Computed values

compound & symmetry & functional & splitting of the top two valence bands [eV] \\
\hline
SrAgTeI & R-3m & r²SCAN+rVV10 & 0.00 \\
RbTaWO6 & Imma & r²SCAN & 0.00 \\
Zn2Sn2As3P & C2 & r²SCAN+rVV10 & 0.00 \\
K2NaAgCl4 & Imma & r²SCAN+rVV10 & 0.01 \\
C12H10Br2O3 & P-1 & r²SCAN+rVV10 & 0.00 \\
C2P4O4S4F4 & P2/c & r²SCAN+rVV10 & 0.01 \\
RaSiAs2 & I-42d & r²SCAN+rVV10 & 0.93 \\
TeSe2 & R-3m & r²SCAN+rVV10 & 0.81 \\